Simulation summary

Formula; Symmetry; System; Theory; Remark; Result; observed
LuMn2SiN; Cmcm, orthorhombic; -; r2SCAN; -; calculated band gap 0.00 eV; -
K2VSbSe2S3; P21, monoclinic; -; r²SCAN+rVV10; -; formation energy -0.99 eV/atom; -
CuTaW3O12; P-1, triclinic; -; HSE06; -; magnetic moment 0.00 μB/atom; -
HfSnO4; Cmmm, orthorhombic; -; r2SCAN; -; "density 8.09 g/cm³; energy above competing phases 26 meV/atom; cohesive energy 6.31 eV/atom"; -
Sr2Ca3V3O13; P-6, hexagonal; -; r²SCAN+rVV10; -; energy above competing phases 20 meV/atom; -
LiSiSe2; P-1, triclinic; -; r2SCAN; -; "density 3.44 g/cm³; cohesive energy 3.68 eV/atom"; -
LaCu2AlS4; P3121, trigonal; -; the study of doping limits (r²SCAN+rVV10, against HSE06's band edges); -; "p-type doping limit above the valence-band top -0.07 eV; n-type doping limit below the conduction-band bottom 0.75 eV"; -
orthorhombic perovskite lanthanum indate; -; -; an optimally tuned hybrid (PBE-based, with a spin-orbit correction); -; calculated excess of the least direct gap over the band gap, by the optimally tuned hybrid 0.00 eV; -
ZnVO3; P-1, triclinic; -; HSE06; -; "largest atomic moment 0.75 μB; magnetisation 0.22 T; lead of parallel spins over the best other order 2 meV per magnetic atom"; -
(331)-oriented Ni2CuSi surface; Fm-3m, cubic; NM calculation; r2SCAN; -; surface energy 1.89 J/m2; -
In2Ti4N3; P-3m1; -; r2SCAN; -; volume 13.1 Å³/atom; -
CoAlO3; R3c, rhombohedral; -; r²SCAN, harmonic; -; "lowest optical phonon at Γ (negative if imaginary) by r2SCAN 299 cm⁻¹; highest phonon at Γ without the LO shift by r2SCAN 733 cm⁻¹; lowest phonon among the waves that double the cell (negative if imaginary) by r2SCAN 196 cm⁻¹; most imaginary phonon (negative, or 0 if there is none) by r2SCAN 0 cm⁻¹; top of the phonon spectrum by r2SCAN 752 cm⁻¹; mean phonon frequency by r2SCAN 489 cm⁻¹"; -
TiRuCl6; Fdd2, orthorhombic; -; r²SCAN+U; -; formation energy -1.32 eV/atom; -
Cu2Zn5BeAl2Se4S6; C222, orthorhombic; -; HSE06; -; formation energy -0.93 eV/atom; -
Ni3O4; Cmmm, orthorhombic; -; r2SCAN; -; "largest atomic moment 1.58 μB; magnetisation 0.00 T; lead of parallel spins over the best other order -171 meV per magnetic atom"; -
Ga2GeO5; P-6, hexagonal; -; r2SCAN; -; "density 4.58 g/cm³; energy above competing phases 67 meV/atom; cohesive energy 4.89 eV/atom"; Ga2GeO5 (Pnnm): density 4.98 g/cm³
CaSn2O3; Pnma, orthorhombic; -; r²SCAN+rVV10; -; "density 5.03 g/cm³; energy above competing phases 114 meV/atom; cohesive energy 4.98 eV/atom"; -
Zr6SiBr12; R-3; (13-41) surface; r²SCAN+rVV10; perhaps lowered by a distortion; surface energy 0.33 J/m2; -
Hf2SnO6; Pbcn, orthorhombic; -; r2SCAN; -; "density 8.68 g/cm³; energy above competing phases 39 meV/atom; cohesive energy 6.79 eV/atom"; -
Fe11B3; Fm-3m, cubic; -; r2SCAN; -; bulk modulus 182 GPa; -
ZrNbGa4; Pmc21; -; r2SCAN; -; volume 16.9 Å³/atom; -
(01-13)-oriented KAuIn2S4 surface; P-3m1, trigonal; -; r²SCAN+rVV10; -; surface energy 0.48 J/m2; -
ScInAl2O6; Pna21, orthorhombic; -; DD-RSH-CAM with spin-orbit coupling; -; calculated band gap 6.81 eV; -
Rb2Ir2PtGe3; Pmmn; -; r2SCAN; -; magnetic moment 0.00 μB/atom; -
Lu2MgZrS6; C2/m, monoclinic; -; r2SCAN; -; "shear modulus 33 GPa; Young's modulus 81 GPa"; -
Zn16PdSn7O32; C2/m, monoclinic; -; r²SCANh; -; formation energy -1.66 eV/atom; -
Co3Ir; P2/c, monoclinic; -; r2SCAN; -; "density 12.98 g/cm³; energy above competing phases 53 meV/atom; cohesive energy 5.27 eV/atom; states at Fermi level 0.85 per eV per atom"; -
(01-14)-oriented PtTiS4 surface; P-3m1, trigonal; -; r²SCAN+rVV10; -; surface energy 0.70 J/m2; -
(100)-oriented half-Heusler ErNiSb surface; F-43m, cubic; -; r²SCAN+rVV10; 4f levels left out; "semilocal electron affinity 3.41 eV; semilocal ionisation energy 3.79 eV"; -
Nb3Sb4Te3; Im-3m, cubic; -; r2SCAN; -; magnetic moment 0.00 μB/atom; -
(100)-oriented Cr2SnO6 surface; P42/mnm, tetragonal; -; r2SCAN; -; surface energy 1.13 J/m2; -
Ca2Pb3O8; C2/m, monoclinic; interstitial Cu atom; r2SCAN; may include the filling of a band; binding energy of one added Cu atom -0.86 eV; -